{"compound": "Al1 La2 Lu1 O6", "space_group": "C2/m", "method": "PBE+D3", "E_form [eV atom⁻¹]": -3.4}
{"compound": "Ag5 Cu1 Sn2", "space_group": "Pmm2", "system": "-3% biaxial strain in the (010) plane", "method": "DFT (PBE)", "remark": "doubtful", "E_strain [meV per atom]": 10.40}
{"compound": "FeSe2", "space_group": "Pa-3", "measured": "FeSe2 (Pnnm): formation enthalpy -108.7 kJ/mol (298 K)", "method": "PET-OMat-S (machine-learned potential)", "remark": "doubtful: it includes the strain energy of another functional's geometry", "E_form [eV atom⁻¹]": -0.3}
{"compound": "Ge3 Si7", "space_group": "Imm2", "system": "+1.5% biaxial strain in the (001) plane", "method": "revTPSS", "remark": "doubtful: the gap is so narrow that the bands may be inverted", "electron effective mass m* [m_0]": 0.26}